Task: estimate the HSE06 on r2SCAN+rVV10 geometries result for rutile-phase TiO2 ((101) film at -3% biaxial strain, space group P21/c) (remark: not checked against measurements).
Answer: calculated band gap 3.42 eV

Task: estimate the HSE06 on r2SCAN+rVV10 geometries result for an antiparallel-stacked heterobilayer of SnS2 atop GaS with the stacking sequence AbbA CbA (sites lettered from the bottom, anions in capitals, strained to a common lattice) (remark: not checked against measurements).
Answer: calculated band gap 1.78 eV

Q: What does HSE06 on r2SCAN+rVV10 geometries give for α-PbO2-type TiO2 with 1 Ca for Ti and 2 F for O in 16 formula units (lowest arrangement found, stress-free, space group C2) (remark: not checked against measurements; the α-PbO2-type cell's phonons weren't tested)?
A: The calculated band gap is 4.31 eV.

Task: estimate the r2SCAN+rVV10 result for Y,Nb-codoped polar orthorhombic Hf0.5Zr0.5O2 (Pca2₁) with 12.5% Y and 12.5% Nb on the cation sites (stress-free, one quasi-random Hf12Zr12Y4Nb4O64 cell) (remark: not checked against measurements).
Answer: calculated band gap (counting any defect levels) 3.46 eV

Q: What does hybrid DFT (HSE06) give for polar orthorhombic (Pca21) ZrO2 with Ga on 3.12% of the cation sites and Nb on 3.12% of the cation sites (stress-free, one quasi-random Zr30GaNbO64 cell) (remark: not checked against measurements)?
A: The calculated band gap (counting any defect levels) is 4.77 eV.

Q: What does rev-vdW-DF2 give for a bilayer of H-MoSTe (S-Mo-Te from the bottom) on WSe2 in AbA CaC stacking (sites lettered from the bottom, anions in capitals, strained to a common lattice) (remark: not checked against measurements)?
A: The calculated band gap is 0.30 eV.

Task: estimate the DFT (LDA) result for the Ruddlesden-Popper phase Sr2TiO4 ((001) film clamped to the lattice of SrVO3, space group I4/mmm) (remark: not checked against measurements).
Answer: calculated band gap 2.09 eV

Q: What does r2SCAN+rVV10 give for the 8-formula-unit perovskite SrTiO3 cell containing 1 Sc and 1 Ta in place of Ti atoms (lowest arrangement found, stress-free, space group P1) (remark: not checked against measurements; functionals give different space groups)?
A: The calculated band gap is 2.33 eV.

Q: What does hybrid DFT (HSE06) give for t-phase (P42/nmc) Hf0.5Zr0.5O2 with La and Sc dopants on 6.25% and 6.25% of the cation sites and compensating vacancies on 3.12% of the O sublattice (stress-free, one quasi-random Hf14Zr14La2Sc2O62 cell) (remark: not checked against measurements; the tetragonal cell is distorted, and is tetragonal only on average)?
A: The calculated band gap (counting any defect levels) is 5.60 eV.

Q: What does r2SCAN+rVV10 give for tetragonal (P42/nmc) Hf0.5Zr0.5O2 with La on 12.5% of the cation sites, Ti on 6.25% of the cation sites and compensating vacancies on 3.12% of the O sites (stress-free, one quasi-random Hf13Zr13La4Ti2O62 cell) (remark: not checked against measurements; the tetragonal cell is distorted, and is tetragonal only on average)?
A: The calculated band gap (counting any defect levels) is 3.60 eV.

Q: What does HSE06 on r2SCAN+rVV10 geometries give for the ferroelectric orthorhombic phase of HfO2 with 25% Zr on cation sites, the dopants filling neighbouring cation layers perpendicular to [010] one after another (stress-free, Hf24Zr8O64 cell, uniform polarization reversal through the tetragonal structure)?
A: The calculated band gap (at the transition state) is 6.20 eV.

Task: estimate the r2SCAN+rVV10 result for scandium-doped wurtzite GaN, 33.3% of cation sites, column-ordered along the c direction (stress-free, Ga32Sc16N48 cell) (remark: the same calculation in HSE06 missed its lab check).
Answer: calculated band gap (counting any defect levels) 2.97 eV

Task: estimate the HSE06 on r2SCAN+rVV10 geometries result for the (10-10)-oriented 180° domain wall in ZnO with the wurtzite structure (the zigzag inversion boundary IDB*, at -1% biaxial strain across the polar axis) (remark: not checked against measurements; small changes of the gap are unreliable).
Answer: calculated band gap (of a single domain, on the supercell's k-mesh) 2.52 eV, calculated band gap (with the walls, on the supercell's k-mesh) 2.52 eV, valence band edge relative to a single domain's 0.04 eV and conduction band edge relative to a single domain's 0.03 eV

Task: estimate the DD-PBE0 on r2SCAN+rVV10 geometries result for Sr3Ti2O7:Ca (Ruddlesden-Popper structure, 1 Ca in place of Sr per 2 f.u.) (stress-free, space group P1) (remark: not checked against measurements).
Answer: calculated band gap 3.65 eV

Q: What does DD-PBE0 on r2SCAN+rVV10 geometries give for anatase TiO2 with 2 W for Ti and 1 Ti vacancy in 8 formula units (lowest arrangement found, stress-free, space group P2) (remark: not checked against measurements)?
A: The calculated band gap is 3.24 eV.

Task: estimate the DD-PBE0 on r2SCAN+rVV10 geometries result for a rutile cell of 8 TiO2 formula units with substitution of 1 W for Ti and 2 N for O (lowest arrangement found, stress-free, space group Cm) (remark: not checked against measurements).
Answer: calculated band gap 2.75 eV